{"compound": "α-cristobalite SiO2(101) with 4.9 single silanols per nm²", "system": "loss peak (mostly the O-H stretch of weakly hydrogen-bonded OH bonded to Si; the higher in wavenumber of 2 such) in the infrared difference spectrum (after less before, reacting groups only, field normal to the surface, 20 cm-1 line width) of the step O-H* + InMe3 → O-InMe2* + CH4, 1.6 nm² cell", "method": "r²SCAN+rVV10", "remark": "not checked against measurements; the product may have lower forms", "infrared (IR) absorption intensity lost per simulation cell, as for one line of the same height [km/mol]": 8.9}